Computed values

free-standing (101) slab of polar orthorhombic (Pca21) ZrO₂ with 8 cation layers, polar axis ∥ c, double-sided H₂O adsorption at 1 per 37 Å² per face | r2SCAN+rVV10 (remark: not checked against measurements; it may have no barrier to the lower form; only metastable) | change from the bulk in the spacing between cation layers 1 and 2 (counted from the polarization's positive face): -15.9 % | change from the bulk in the spacing between cation layers 2 and 3 (counted from the polarization's positive face): 5.0 % | change from the bulk in the spacing between cation layers 3 and 4 (counted from the polarization's positive face): -1.0 % | change from the bulk in the spacing between cation layers 4 and 5 (counted from the polarization's positive face): 1.8 % | change from the bulk in the spacing between cation layers 5 and 6 (counted from the polarization's positive face): -0.1 % | change from the bulk in the spacing between cation layers 6 and 7 (counted from the polarization's positive face): 6.7 %
a free-standing (011) film of 8 cation layers cut from monoclinic (P21/c) HfO2, with 1 × (O replaced by 2 Cl) on each face per 37 Å² cell | r2SCAN+rVV10 (remark: not checked against measurements) | change from the bulk in the spacing between cation layers 1 and 2 (counted from the surface, mean of both faces): -4.1 % | change from the bulk in the spacing between cation layers 2 and 3 (counted from the surface, mean of both faces): 0.7 % | change from the bulk in the spacing between cation layers 3 and 4 (counted from the surface, mean of both faces): -0.3 % | change from the bulk in the spacing between cation layers 4 and 5 (counted from the surface, mean of both faces): 0.8 %
free-standing (010) slab of polar orthorhombic (Pca21) Hf₀.₅Zr₀.₅O₂ with 6 cation layers, [001] polar axis, layer-by-layer Hf/Zr ordering, biaxial strain ε = +1.5%, adsorbate-free | r2SCAN+rVV10 (remark: this method missed its lab check; it may have no barrier to the lower form; only metastable) | change from the bulk in the spacing between cation layers 1 and 2 (counted from the surface, mean of both faces): -4.2 % | change from the bulk in the spacing between cation layers 2 and 3 (counted from the surface, mean of both faces): 0.4 % | change from the bulk in the spacing between cation layers 3 and 4 (counted from the surface, mean of both faces): -1.1 %